Computed values

crystal; theory; effective work function φ_eff [eV]
ZrN/2.3 nm HfO2/0.7 nm SiO2 gate stack (cap plane: 1 Ti + 1 Zr, O-plane vacancies: 3, contact-plane vacancies: 4, 2nd plane: 3 O); PBEsol interface line-up with HSE06 oxide band edges; 4.03
HfN/HfO2/SiO2 (t_HfO2 = 2.1 nm, t_SiO2 = 0.5 nm, 2 C + 1 N in the O plane); PBEsol interface line-up with HSE06 oxide band edges; 4.38
TaC/HfO2(2.1 nm)/SiO2(0.5 nm) MOS structure whose oxygen and contact planes respectively contain 3 N and 3 Ru; PBEsol interface line-up with HSE06 oxide band edges; 4.47